## SrAu2O4 (strontium gold oxide) (I4_1/a)
r2SCAN + spin-orbit coupling results
undoped conductivity over relaxation time (900 K): 0.00011 ×10¹⁸ per Ω m s

## Sc2Rh5GeB2 (P4/mbm)
HSE06 + spin-orbit coupling results
undoped conductivity over relaxation time (a, 300 K): 59 ×10¹⁸ per Ω m s
undoped conductivity over relaxation time (a, 600 K): 58 ×10¹⁸ per Ω m s
undoped conductivity over relaxation time (a, 900 K): 57 ×10¹⁸ per Ω m s
undoped conductivity over relaxation time (c, 300 K): 500 ×10¹⁸ per Ω m s
undoped conductivity over relaxation time (c, 600 K): 500 ×10¹⁸ per Ω m s
undoped conductivity over relaxation time (c, 900 K): 500 ×10¹⁸ per Ω m s

## proustite (silver orthothioarsenite)
r2SCAN + spin-orbit coupling results
undoped conductivity over relaxation time (900 K): 0.0021 ×10¹⁸ per Ω m s

## hexagonal antiperovskite Ba3SbN
HSE06 + spin-orbit coupling results
undoped conductivity over relaxation time (a, 900 K): 0.0016 ×10¹⁸ per Ω m s
undoped conductivity over relaxation time (c, 900 K): 0.0011 ×10¹⁸ per Ω m s

## ordered Mg0.25Cd0.75Te (I-42m)
HSE06 + spin-orbit coupling results
undoped conductivity over relaxation time (900 K): 9.3e-05 ×10¹⁸ per Ω m s

## RbAuI3 (rubidium gold iodide) (C2/m)
HSE06 + spin-orbit coupling results
undoped conductivity over relaxation time (600 K): 0.0061 ×10¹⁸ per Ω m s
undoped conductivity over relaxation time (900 K): 0.12 ×10¹⁸ per Ω m s

## Zn(NH3)2Se4 (P2_1)
r2SCAN + spin-orbit coupling results
remark: The undoped crystal's own electrons and holes change the coefficient by 10 μV/K or more up to 10¹⁸ per cm³ at 900 K, and the second set's often at heavier doping and lower temperature too. Those values hang on the gap, and on giving electrons and holes the same relaxation time. r2SCAN usually makes a gap too narrow. HSE06 gives these bands a gap of 1.80 eV
undoped conductivity over relaxation time (600 K): 6.6e-05 ×10¹⁸ per Ω m s
undoped conductivity over relaxation time (900 K): 0.0067 ×10¹⁸ per Ω m s

## CaZnSi (calcium zinc silicide) (P6_3/mmc)
HSE06 + spin-orbit coupling results
undoped conductivity over relaxation time (300 K): 22 ×10¹⁸ per Ω m s
undoped conductivity over relaxation time (600 K): 27 ×10¹⁸ per Ω m s
undoped conductivity over relaxation time (900 K): 35 ×10¹⁸ per Ω m s